DFT results

| compound | space group | case | functional | linear thermal expansion at 300 K in dynamics under a universal potential [10⁻⁶/K] |
|---|---|---|---|---|
| LaCeNp2O6 | Pm, No. 6 | temperature: 1600 | PET-OMat, by classical dynamics at 300 K | 29.1 |